Computed values

crystal	symmetry	method	states at the Fermi level [per eV per atom]
La4Co2Ni5	P2/m	r2SCAN meta-GGA	0.54
cubic AuPtScY	F-43m	r2SCAN meta-GGA	0.65